{"compound": "ZrTaSTe3", "space_group": "P3m1", "method": "DFT-LDA", "density of electronic states g(E) within roughly 0.4 eV on either side of the Fermi level [states/eV per atom]": 0.470}
{"compound": "PdPtNi2Ge2", "space_group": "P4mm", "system": "SL with (m, n) = (1, 1)", "method": "r2SCAN meta-GGA", "density of electronic states g(E) within roughly 0.4 eV on either side of the Fermi level [states/eV per atom]": 0.225}